[r2SCAN on HSE06 geometries] BN (F-43m, cubic), Mg_{B}-Mg_{B} pair, charge 0, spin 1, about C2v symmetry, nucleus: B with 4 N at 1.50 to 1.63 Å, 3.44 Å from the atom with the most spin, mean of 2 alike (remark: probably depends on the cell's size; in a test radical the isotropic part was over 25% off the all-electron value): isotropic ¹¹B hyperfine coupling a = -5.42 MHz, axial ¹¹B hyperfine coupling b (A∥ = a + 2b) = 0.34 MHz